With SevenNet-l3i5 (machine-learned potential), we obtain for Sc₂InGaO₆ [R3] (-1.2% (0001) biaxial strain) a strain energy E_s of 3.436 meV per atom and an average in-plane stress (tensile positive) of -3.912 GPa. With MACE-MPA-0 (machine-learned potential), we obtain for Zr₂Ti₂CN₃ [R3̄m] ((0001)-plane biaxial strain: +1.5%, cell clamped out of plane) a strain energy E_s of 8.730 meV per atom and an average in-plane stress (tensile positive) of 8.120 GPa. With PBE+D3(BJ), we obtain for HfCl4 [P2/c] (-0.75% biaxial strain in the (001) plane) a strain energy E_s of 0.422 meV per atom and an average in-plane stress (tensile positive) of -0.173 GPa. Calculations on SiGe7 [P-43m] (+1.6% biaxial strain in the (111) plane, other dimensions held) with DFT (LDA) yield a strain energy E_s of 6.561 meV per atom and an average in-plane stress (tensile positive) of 2.940 GPa. With PET-MAD-S 1.6+D3(BJ) (machine-learned potential), we obtain for GeSiO₄ [Cmmm] (uniaxial [100] strain of -1.5%) a strain energy E_s of 3.129 meV per atom and a σ_uniaxial (tensile > 0) of -8.064 GPa. With GFN1-xTB (tight binding), we obtain for Al8As7Sb [Pm] (-1.2% uniaxial strain along [010]) a strain energy E_s of 0.714 meV per atom and a σ_uniaxial (tensile > 0) of -0.909 GPa. Calculations on MgZnO₂ [P3m1] (uniaxial [0001] strain of -1%) with DFT-PBE yield a strain energy E_s of 0.490 meV per atom and a σ_uniaxial (tensile > 0) of -1.119 GPa. With CHGNet 0.3.0 (machine-learned potential), we obtain for a sheet of WSSe (-0.75% biaxial strain in its plane) a strain energy E_s of 1.654 meV per atom and a mean in-plane 2D stress (positive = tensile) of -0.986 N/m. With SevenNet-0 (machine-learned potential), we obtain for ilmenite-type LiTaO3 [R-3] (+3.6% shear strain between [11-20] and [0001]) a strain energy E_s of 0.760 meV per atom and a tangential stress of 0.577 GPa. With PET-OMAD-S (machine-learned potential), we obtain for WMo₂N₃ [P3̄m1] ((0001)-plane biaxial strain: +3%, cell clamped out of plane) a strain energy E_s of 40.06 meV per atom and an average in-plane stress (tensile positive) of 20.29 GPa. With DFT-PBEsol, we obtain for YCo₃ [R3̄m] ((0001)-plane biaxial strain: -2.4%, cell clamped out of plane) (remark: doubtful) a strain energy E_s of 17.17 meV per atom. With MACE-MPA-0 (machine-learned potential), we obtain for Ti₃Hf₂C₂N₃ [Imm2] (+1% (001) biaxial strain) a strain energy E_s of 3.842 meV per atom and an average in-plane stress (tensile positive) of 5.635 GPa. Calculations on Mg7La [P4/mmm] (+2% biaxial strain in the (001) plane) with DFT (LDA) (remark: doubtful: it includes the strain energy of another functional's geometry) yield a strain energy E_s of 6.945 meV per atom. With DFT (LDA), we obtain for a two-dimensional structure of SnS (+0.8% uniaxial strain along the shortest lattice vector) a strain energy E_s of 0.218 meV per atom and a 2D uniaxial stress σ (positive in tension) of 0.218 N/m. Calculations on ilmenite-type MgTiO₃ (uniaxial [112̄0] strain of -2%) with DFT-PBEsol yield a strain energy E_s of 3.370 meV per atom and a σ_uniaxial (tensile > 0) of -4.924 GPa. Calculations on BaSrF₄ [P4/mmm] (+1% (100) biaxial strain) with PET-MAD-S 1.6 (machine-learned potential) yield a strain energy E_s of 1.430 meV per atom and an average in-plane stress (tensile positive) of 1.208 GPa. With PET-OMat-S (machine-learned potential), we obtain for Cu₂CoSnSe₄ [Fmm2] (+1.5% shear deformation between [100] and [010]) a strain energy E_s of 0.238 meV per atom and a tangential stress of 0.209 GPa. Calculations on SnSiO₄ [Cmmm] (+0.8% (001) biaxial strain) with PET-OMAD-S (machine-learned potential) yield a strain energy E_s of 1.609 meV per atom and an average in-plane stress (tensile positive) of 3.185 GPa. With DFT-PBE, we obtain for B20 CoSi [P213] (+0.5% biaxial strain in the (111) plane) a strain energy E_s of 0.635 meV per atom and an average in-plane stress (tensile positive) of 2.027 GPa. Calculations on tetragonal PbTiO3 [P4mm] (+0.8% biaxial strain in the (110) plane) with PET-MAD-S 1.6 (machine-learned potential) yield a strain energy E_s of 0.927 meV per atom and an average in-plane stress (tensile positive) of 1.397 GPa. Calculations on TaNbC₂ [P6̄] (uniaxial [0001] strain of +2.25%) with PET-OMat-S (machine-learned potential) yield a strain energy E_s of 9.407 meV per atom and a σ_uniaxial (tensile > 0) of 10.61 GPa. Calculations on ZrTi₃O₈ [Cm] (-1.5% (010) biaxial strain) with SevenNet-0+D3(BJ) (machine-learned potential) yield a strain energy E_s of 4.872 meV per atom and an average in-plane stress (tensile positive) of -4.385 GPa. With PBE+D3(BJ), we obtain for SnHgSe2 [Cm] (-0.5% biaxial strain in the (001) plane) a strain energy E_s of 0.201 meV per atom and an average in-plane stress (tensile positive) of -0.254 GPa. Calculations on a two-dimensional structure of WMo₃S₈ (+3% uniaxial strain along the shortest lattice vector) with Stillinger-Weber (force field) yield a strain energy E_s of 7.799 meV per atom and a 2D uniaxial stress σ (positive in tension) of 2.900 N/m. Calculations on Pb₃Si₅ [Pmm2] (-1% (001) biaxial strain) with DFT-PBE (remark: doubtful) yield a strain energy E_s of 1.238 meV per atom. Calculations on 14H-SiC (uniaxial [112̄0] strain of -1.6%) with DFT-PBEsol yield a strain energy E_s of 3.974 meV per atom and a σ_uniaxial (tensile > 0) of -7.715 GPa. With PET-OMat-S (machine-learned potential), we obtain for rock-salt PbTe [Fm-3m] (+2.4% biaxial strain in the (111) plane) a strain energy E_s of 5.361 meV per atom and an average in-plane stress (tensile positive) of 0.980 GPa. Calculations on InGa3PAs3 [Pmm2] (+3% uniaxial strain along [010], other dimensions held) with DFT-PBE yield a strain energy E_s of 7.351 meV per atom and a σ_uniaxial (tensile > 0) of 3.098 GPa. With PET-OMAD-S (machine-learned potential), we obtain for NbSiC₂ [R3m] (+2.25% shear deformation between [11̄00] and [112̄0]) a strain energy E_s of 1.938 meV per atom and a tangential stress of 2.421 GPa. With DFT (LDA), we obtain for a sheet of GeBiSbSe4 (+1.2% biaxial strain in its plane) a strain energy E_s of 2.106 meV per atom and a mean in-plane 2D stress (positive = tensile) of 1.463 N/m. With PET-OMAD-S (machine-learned potential), we obtain for GaAl [R3̄m] (-1% (0001) biaxial strain) a strain energy E_s of 0.823 meV per atom and an average in-plane stress (tensile positive) of -0.796 GPa. With SevenNet-0 (machine-learned potential), we obtain for Al₂GeSiO₇ [Cm] (+0.5% (001) biaxial strain) a strain energy E_s of 0.391 meV per atom and an average in-plane stress (tensile positive) of 1.153 GPa.